Q: What does r2SCAN+rVV10 give for a shorted capacitor of tetragonal (P4mm) PbZr0.5Ti0.5O3 (001) between Ag(001) electrodes (16 cation planes thick, ending in (Zr,Ti)O2 below and PbO above, ordered alloy, fcc Ag strained to fit the film, single domain, polarized toward the top interface, planes counted from the interface that the polarization points away from) (remark: not checked against measurements)?
A: The out-of-plane polar offset Δz(cation–anion) at cation plane 1 is 0.38 Å, the out-of-plane polar offset Δz(cation–anion) at cation plane 2 is 0.40 Å, the out-of-plane polar offset Δz(cation–anion) at cation plane 3 is 0.34 Å, the out-of-plane polar offset Δz(cation–anion) at cation plane 4 is 0.45 Å, the out-of-plane polar offset Δz(cation–anion) at cation plane 5 is 0.34 Å and the out-of-plane polar offset Δz(cation–anion) at cation plane 6 is 0.45 Å.

Q: What does r2SCAN+rVV10 give for a shorted capacitor of tetragonal (P4mm) BaTiO3 (001) on SrO-ended SrRuO3(001) and under Ag(001) (17 cation planes thick, ending in TiO2, cubic perovskite SrRuO3 and fcc Ag strained to fit the film, abrupt single-domain model, polarized away from the top interface, planes counted from the interface that the polarization points away from) (remark: not checked against measurements)?
A: The out-of-plane polar offset Δz(cation–anion) at cation plane 1 is 0.17 Å, the out-of-plane polar offset Δz(cation–anion) at cation plane 2 is 0.09 Å, the out-of-plane polar offset Δz(cation–anion) at cation plane 3 is 0.16 Å, the out-of-plane polar offset Δz(cation–anion) at cation plane 4 is 0.13 Å, the out-of-plane polar offset Δz(cation–anion) at cation plane 5 is 0.15 Å and the out-of-plane polar offset Δz(cation–anion) at cation plane 6 is 0.13 Å.

Task: estimate the r2SCAN+rVV10 result for (111)-oriented polar orthorhombic HfO2 (space group Pca2_1) between short-circuited (0001)-oriented ruthenium electrodes (6 cation planes thick, hcp Ru strained to fit the film, abrupt single-domain model, polarization counted from cubic fluorite, polarized from bottom to top, with one O vacancy just under cation plane 2 from the bottom (by its place in the cubic fluorite), on a site that is fourfold in the bulk, one per 45 Å², neutral cell, planes counted from the interface that the polarization points away from) (remark: not checked against measurements).
Answer: out-of-plane polar offset Δz(cation–anion) at cation plane 1 -0.07 Å, out-of-plane polar offset Δz(cation–anion) at cation plane 2 0.20 Å, out-of-plane polar offset Δz(cation–anion) at cation plane 3 0.22 Å, out-of-plane polar offset Δz(cation–anion) at cation plane 4 0.22 Å, out-of-plane polar offset Δz(cation–anion) at cation plane 5 0.22 Å and out-of-plane polar offset Δz(cation–anion) at cation plane 6 0.28 Å

Q: What does r2SCAN+rVV10 give for a shorted capacitor of tetragonal (P4mm) PbTiO3 (001) between Ni-ended NiAl(001) electrodes (16 cation planes thick, ending in TiO2 below and PbO above, CsCl-type NiAl strained to fit the film, abrupt single-domain model, polarized toward the top interface, planes counted from the interface that the polarization points away from) (remark: not checked against measurements)?
A: The out-of-plane polar offset Δz(cation–anion) at cation plane 1 is 0.33 Å, the out-of-plane polar offset Δz(cation–anion) at cation plane 2 is 0.39 Å, the out-of-plane polar offset Δz(cation–anion) at cation plane 3 is 0.32 Å, the out-of-plane polar offset Δz(cation–anion) at cation plane 4 is 0.42 Å, the out-of-plane polar offset Δz(cation–anion) at cation plane 5 is 0.31 Å and the out-of-plane polar offset Δz(cation–anion) at cation plane 6 is 0.42 Å.

Q: What does r2SCAN+rVV10 give for (111)-oriented polar orthorhombic ZrO2 (space group Pca2_1) between short-circuited (0001)-oriented ruthenium electrodes (6 cation planes thick, hcp Ru strained to fit the film, abrupt single-domain model, polarization counted from cubic fluorite, with 1 O added for each outermost cation at its top interface, polarized away from the top interface, planes counted from the interface that the polarization points away from) (remark: not checked against measurements)?
A: The out-of-plane polar offset Δz(cation–anion) at cation plane 1 is 0.22 Å, the out-of-plane polar offset Δz(cation–anion) at cation plane 2 is 0.12 Å, the out-of-plane polar offset Δz(cation–anion) at cation plane 3 is 0.14 Å, the out-of-plane polar offset Δz(cation–anion) at cation plane 4 is 0.14 Å, the out-of-plane polar offset Δz(cation–anion) at cation plane 5 is 0.14 Å and the out-of-plane polar offset Δz(cation–anion) at cation plane 6 is 0.18 Å.

Task: estimate the r2SCAN+rVV10 result for a short-circuited capacitor of tetragonal P4mm BaTiO3 (001) between a SrO-terminated SrRuO3(001) bottom electrode and a Pt(001) top electrode (17 cation planes thick, ending in TiO2, cubic perovskite SrRuO3 and fcc Pt strained to fit the film, abrupt single-domain model, polarized away from the top interface, reached by spontaneous reversal from the opposite polarity, planes counted from the interface that the polarization points away from) (remark: not checked against measurements).
Answer: out-of-plane polar offset Δz(cation–anion) at cation plane 1 0.04 Å, out-of-plane polar offset Δz(cation–anion) at cation plane 2 0.12 Å, out-of-plane polar offset Δz(cation–anion) at cation plane 3 0.13 Å, out-of-plane polar offset Δz(cation–anion) at cation plane 4 0.12 Å, out-of-plane polar offset Δz(cation–anion) at cation plane 5 0.13 Å and out-of-plane polar offset Δz(cation–anion) at cation plane 6 0.11 Å